Simulation summary

r2SCAN meta-GGA run on Pt3Ag2, (0001) film, about 12 Å thick, with Ru for the outermost Pt finished: magnetic moment per atom = 0.69 μ_B/atom
GGA-PBEsol run on UCu2As2 (P-3m1) finished: magnetic moment per atom = 0.40 μ_B/atom
GGA-PBEsol run on U2Ir2In (P4/mbm) finished: magnetic moment per atom = 0.18 μ_B/atom
GGA-PBEsol run on TiCo2Al2 (R3m), (11-20) surface, 6.9 Å film (remark: doubtful: the cells may differ in a second way, such as a distortion that only some of them made, so their differences needn't come from the stated change) finished: magnetic moment per atom = 0.18 μ_B/atom
PBEsol+SOC run on CoNi4 (I4/m) finished: magnetic moment per atom = 0.83 μ_B/atom
HSE06 hybrid DFT run on Co4Fe4Pd3PtNi4 (C2/m) finished: magnetic moment per atom = 1.60 μ_B/atom
r2SCAN meta-GGA run on Fe3InSn2 (Cmmm) (remark: not the ground state) finished: magnetic moment per atom = 1.11 μ_B/atom
GGA-PBEsol run on Co2FeIn (Immm) finished: magnetic moment per atom = 1.27 μ_B/atom
LDA (VWN) run on ScRuCo2C (P4/mmm) finished: magnetic moment per atom = 0.13 μ_B/atom
GGA-PBEsol run on Mn12W2CrFe (Imm2) finished: magnetic moment per atom = 0.79 μ_B/atom
GGA-PBEsol run on Co3Pt3Ni (R3m) finished: magnetic moment per atom = 0.97 μ_B/atom
r2SCAN+D4 run on CuF3 (C2/m), freestanding sheet, thickness 1 layer finished: magnetic moment per atom = 0.50 μ_B/atom
HSE06 hybrid DFT run on VWGe4 (P4/mmm), (110)-oriented surface, 6.9 Å thick finished: magnetic moment per atom = 0.45 μ_B/atom
GGA-PBEsol run on PdNi (C2/m), (001)-oriented surface, 8.6 Å thick finished: magnetic moment per atom = 0.53 μ_B/atom
r2SCAN meta-GGA run on V2TiO5 (Cmcm), (001)-oriented surface, 9.7 Å thick finished: magnetic moment per atom = 0.50 μ_B/atom
HSE03 run on CoCrP2 (P2_1/m), (001)-oriented surface, 5.8 Å thick finished: magnetic moment per atom = 0.78 μ_B/atom